According to ωB97X-D3(BJ), the product complex of the gas-phase ligand exchange Rh(hfac)(CO)2 + BH3 → RhH(CO)2 + BH2OC(CF3)(CHC(CF3)(O)) (singlet; hfac: hexafluoroacetylacetonate) has a B–O separation for the bond created by the reaction of 1.53 Å and a bond order (Mayer) of the B–O bond formed on going from reactants to products of 1.52.
According to B3LYP-D4/C-PCM, the second transition state in the aqueous cleavage of the B-O bond of B(OH)2-OSi(OH)3 (a cluster model of borosilicate glass) by H3PO4 (1 further explicit water, etchant at 1 mol/L, associative path; at this point: B-O breaks and H transfer) has a length of the B–O bond to the leaving group of 1.610 Å and a magnitude of the imaginary vibrational frequency of 532 cm-1.